DFT results

At the RPBE level, monoclinic FeCo2NiB2 (space group Cm, monoclinic) ([010]–[100] shear strain: +3.6%) shows a DOS within ~0.2 eV of E_F of 1.019 states/eV per atom, a DOS spin polarization near E_F of -47.05 % and a maximum site-projected spin moment of 1.982 μ_B.
According to PET-OMat-S (machine-learned potential), monoclinic TaNb3C2N2 (space group Cm, monoclinic) has a min. optical phonon freq. at Γ (imag. as negative) of 126.8 1/cm.
At the HSE06@PBE level, orthorhombic InGa2P2As (space group Imm2, orthorhombic) shows a theoretical band gap E_g of 1.2 eV.
According to optB86b-vdW, LiCl (space group F-43m) has a theoretical lowest direct bandgap of 6.017 eV. As measured, LiCl (NaCl structure, Fm-3m) has a band gap of 9.4 eV.
According to r²SCAN, TaNbW2C4 (space group P2/m) (+0.5% biaxial strain in the (100) plane) has a unit-cell edge length a of 5.388 Å, a b of 3.144 Å, a c-axis lattice parameter of 5.441 Å, a theoretical density of 13.20 g/cm³, an avg. NN distance r_NN of 2.203 Å and a minimum first-shell distance around W of 2.193 Å.
At the PBE+U level, rhombohedral VRhO3 (space group R3c, rhombohedral) shows an E_f of -1.8 eV per atom.
According to PW91, tetragonal SnGeSi6 (space group P-42m, tetragonal) (under uniaxial strain of +2.25% in the [110] direction) has a volume of 23 A^3/atom.
According to GGA-PBEsol, orthorhombic GeSi15 (space group Amm2, orthorhombic) has a m_e* of 0.26 m_0.
According to SevenNet-0 (machine-learned potential), rhombohedral TiWCN (space group R3m, rhombohedral) (remark: doubtful: it relaxed to a cell whose proportions differ from the given one's by over 8%) has an E_f of -0.7 eV per atom.
According to GGA-PBEsol, tetragonal ScLi2 (space group I4/mmm, tetragonal) has a min. optical phonon freq. at Γ (imag. as negative) of 236.3 1/cm.
According to r²SCAN, a sheet of ScTeCl (on the lattice of GaTeCl) has a conduction band minimum below the vacuum level of 5.2 eV.
At the GGA-PBEsol level, orthorhombic GeSiO4 (space group Cmmm, orthorhombic) (constrained to the SnSiO4 lattice) (remark: without LO-TO splitting) shows an ω_max(Γ) of 710 1/cm.
At the GGA-PBEsol level, rhombohedral RhCo (space group R-3m, rhombohedral) shows a DOS within ~0.4 eV of E_F of 1.454 states/eV per atom and a maximum site-projected spin moment of 1.734 μ_B.
According to r²SCAN, barium monoferrite (BaFe2S4) (space group I4/m, tetragonal) ((001)-plane biaxial strain: +2.4%) (remark: doubtful) has a m_e* of 2.93 m_0.
At the r²SCAN level, triclinic barium nickel pyrophosphate (BaNiP2O7) (space group P-1, triclinic) shows a maximum site-projected spin moment of 1.720 μ_B.
At the GGA-PBE level, tetragonal HfTiC2 (space group P4/mmm, tetragonal) shows a DOS within ~0.2 eV of E_F of 0.146 states/eV per atom, a polycrystalline shear modulus in the Voigt-Reuss-Hill approximation of 177.1 GPa, an E_Hill of 426.1 GPa, an elastic tensor component C11 of 469.5 GPa, an elastic tensor component C12 of 140.2 GPa and an elastic tensor component C13 of 106.0 GPa.